At the Stillinger-Weber (force field) level, metacinnabar (HgS) shows a bulk elastic modulus of 69 GPa. Measurements on HgS (α (cinnabar), P3121) find a bulk modulus of 19.4 GPa (298 K).